DFT results

| Crystal | Space group | System | Method | Remark | Substitution energy [eV] |
|---|---|---|---|---|---|
| Hf3ZrS7Se | P3m1 | point defect Sn_{Hf} (site 2 of 3), substitution level 1/12 | SevenNet-0 (machine-learned potential) | doubtful: it includes the strain energy of another functional's geometry | 3.3 |
| YNiB4 | I4/mmm | point defect C_{B} (3-fold site), substitution level 1/16 | r2SCAN+rVV10 | - | 0.9 |
| vysotskite (PdS) | P42/m | point defect Li_{Pd} (site 3 of 3), substitution level 1/16 | GAM | doubtful: it includes the strain energy of another functional's geometry | -0.6 |
| IrRhNiAl3 | P3m1 | point defect Hg_{Al} (next to 3 Ir, 2 Ni and 3 Rh), substitution level 1/18 | r2SCAN | doubtful | 3.2 |